Simulation summary

[PBEsol] B2 LuPd (remark: not checked against measurements; the phonons aren't converged): ρ₀λ figure of merit in the constant-mean-free-path approximation = 8.31 ×10⁻¹⁶ Ω m²
[LAK] 1T-Ta2CS2, r2SCAN-optimized geometry (remark: without dispersion, so weakly bound layers or chains may lie too far apart): (ρ₀λ)_a, constant mean free path = 13.5 ×10⁻¹⁶ Ω m², c-axis ρ₀λ figure of merit in the constant-mean-free-path approximation = 524 ×10⁻¹⁶ Ω m², ρ×λ figure of merit (constant mean free path, from the isotropic average of the conductivity tensor) = 19.9 ×10⁻¹⁶ Ω m²
[r2SCAN+SOC] tetragonal Nb4N3, r2SCAN-optimized geometry: (ρ₀λ)_a, constant mean free path = 9.52 ×10⁻¹⁶ Ω m², c-axis ρ₀λ figure of merit in the constant-mean-free-path approximation = 14.1 ×10⁻¹⁶ Ω m², ρ×λ figure of merit (constant mean free path, from the isotropic average of the conductivity tensor) = 10.7 ×10⁻¹⁶ Ω m²
[r2SCAN+SOC] AgCuO2 (C2/m, No. 12), r2SCAN-optimized geometry with lattice parameters b < c < a (remark: its Fermi surface is small, so slight doping could change this greatly; it has a gap, or nearly one, in some functional, so may be no metal; the lattice has imaginary phonons at 295 K in one or more functionals): ρ×λ figure of merit (constant mean free path, from the isotropic average of the conductivity tensor) = 174 ×10⁻¹⁶ Ω m²
[TASK] MgAlSi (Pnma, No. 62) (remark: not checked against measurements): (ρ₀λ)_a, constant mean free path = 47.5 ×10⁻¹⁶ Ω m², (ρ₀λ)_b, constant mean free path = 10.5 ×10⁻¹⁶ Ω m², c-axis ρ₀λ figure of merit in the constant-mean-free-path approximation = 13.5 ×10⁻¹⁶ Ω m², direction-averaged ρ₀λ product (constant mean free path approximation) = 15.8 ×10⁻¹⁶ Ω m²
[PBEsol] CuCo2S4 (Fd-3m, No. 227), r2SCAN-optimized geometry: ρ₀λ figure of merit in the constant-mean-free-path approximation = 21.0 ×10⁻¹⁶ Ω m²
[r2SCAN+SOC] BaPtAs2 (Cmcm), r2SCAN structure, axes c < a < b: (ρ₀λ)_a, constant mean free path = 19.8 ×10⁻¹⁶ Ω m², (ρ₀λ)_b, constant mean free path = 58.8 ×10⁻¹⁶ Ω m², c-axis ρ₀λ figure of merit in the constant-mean-free-path approximation = 17.6 ×10⁻¹⁶ Ω m², ρ×λ figure of merit (constant mean free path, from the isotropic average of the conductivity tensor) = 24.1 ×10⁻¹⁶ Ω m²
[PBEsol] Mg3Pt2Al (Fd-3m, No. 227), r2SCAN-optimized geometry: ρ₀λ figure of merit in the constant-mean-free-path approximation = 18.0 ×10⁻¹⁶ Ω m²